When a substitutionally disordered alloy of MgxCr1−xO (x = 0.938) (Fm-3m) is calculated with DFT (r2SCAN), the mean absolute spin magnetic moment within Cr atomic spheres is 3.10 μB.
When Cu2NiGeO4 (Fmm2) is calculated with DFT (r2SCAN), the spin-wave stiffness is 53 meV Å² and the exchange stiffness coefficient is 0.46 pJ/m.
When electrons in Ca4BiSbS (I4mm) is calculated with HSE06 + spin-orbit coupling, the thermoelectric power (TEP) at room temperature with doping of 1e+18 per cubic centimetre is -379 uV/K, the thermoelectric power (TEP) at room temperature with doping of 1e+19 per cubic centimetre is -196 uV/K, the thermoelectric power (TEP) at room temperature with doping of 1e+20 per cubic centimetre is -84 uV/K and the thermoelectric power (TEP) at room temperature with doping of 1e+21 per cubic centimetre is -42 uV/K.
When Ca5SbP2 (I4/mcm) is calculated with r2SCAN+rVV10, the electron density-of-states effective mass is 0.69 m0, the 300 K effective density of conduction-band states NC is 1.4e+19 cm^-3, the mh* is 1.3 m0, the hole density-of-states effective mass is 1.7 m0 and the NV (300 K) is 5.6e+19 cm^-3.
When substitutional Li on the Mg site in perovskite potassium trifluoromagnesate (optimal growth conditions for forming the defect) is calculated with r2SCAN with HSE06 band edges (remark: further charges may be stable), the charge-state 0 formation energy (EF at the VB maximum) is 0.50 eV.
We ran r2SCAN with HSE06 band edges on substitutional Sn on the Bi site in Bi2O2(SeO4) (Ccce) (equilibrated with the crystal's decomposition phases) (remark: further charges may be stable) and found that its charge-state +1 formation energy (EF at the VB maximum) is 0.51 eV.
We ran r2SCAN + spin-orbit coupling on cubic cadmium peroxide and found that its Seebeck coefficient at zero doping and 900 K with 1/τ(E) ∝ DOS(E) is 64 uV/K.
We ran DFT (r2SCAN) on Y8CuGa2 (C2/m) and found that its ΔE_hull is 74 meV per atom, its cohesive energy is 4.13 eV/atom, its density of states at the Fermi energy is 0.63 per eV per atom and its band value of the electronic specific heat coefficient is 16.3 mJ/(mol K²).